Simulation summary

Q: What does one-shot HSE06 on r²SCAN+rVV10 orbitals and geometries give for an unsupported (010) nanosheet comprising 6 cationic layers of orthorhombic Pca21-ZrO2 (c-axis polarization, 2 H2O added to each side of the slab, in-plane cell area 27 Å²) (remark: the same calculation in r2SCAN+rVV10 missed its lab check; the bare film is only metastable)?
A: The energy change from the bare film (per H2O taken up, negative if favorable) is -1.506 eV.

Q: What does LDA on r²SCAN+rVV10 geometries give for an unsupported (101) nanosheet comprising 8 cationic layers of orthorhombic Pca21-HfO2 (polar axis along c, 2 H2O adsorbed on each surface and 1 H⁺ transferred from the positive to the negative surface per 36 Å² cell) (remark: not checked against measurements; the bare film is only metastable)?
A: The energy change from the bare film (per cell, taking up H2O, negative if favorable) is -9.487 eV.

Task: estimate the one-shot HSE06 on r²SCAN+rVV10 orbitals and geometries result for a free-standing (101) film of 6 cation layers cut from polar orthorhombic (Pca21) Hf0.5Zr0.5O2 (polar axis c, Hf and Zr in alternate planes, with 1 × (F⁻ added on the positive face and O replaced by F on the negative face) per 37 Å² cell) (remark: not checked against measurements; the bare film is only metastable).
Answer: energy change from the bare film (per pair of charges put on the faces, taking up HF and giving off H2O, negative if favorable) -3.563 eV and change in ionisation energy from the bare film (from the bulk band edge, mean of both faces) 0.44 eV

Task: estimate the one-shot HSE06 on r²SCAN+rVV10 orbitals and geometries result for a freestanding Al2O3 thin film with (001) surfaces and 6 cation layers derived from the bulk θ structure (C2/m) (Miller indices referred to a 11.8 × 2.9 × 5.6 Å cell, 2×1 surface cell, 2 HCl adsorbed per 34 Å² cell on each surface) (remark: not checked against measurements).
Answer: energy change from the bare film (per HCl taken up, negative if favorable) -2.002 eV

Q: What does r²SCAN+rVV10 give for a free-standing (0001) film of 6 cation layers cut from wurtzite (P63mc) ZnO (2×2 cell, with 1 × (Cl⁻ added on the positive face and H⁺ added on the negative face) per 36 Å² cell) (remark: not checked against measurements; unsure, as the film's gap is nearly or fully closed in r2SCAN+rVV10; includes the effect of the field from its faces' net charge; the bare film is only metastable)?
A: The energy change from the bare film (per pair of charges put on the faces, taking up HCl, negative if favorable) is -4.668 eV.